DFT results

Crystal; Symmetry; Theory; Lattice constant a [Å]; Lattice constant c [Å]; experiment
FeSb2O4; No. 135; PBE+U; 8.816; 6.042; a = 8.59, c = 5.913 Å (schafarzikite, natural mineral)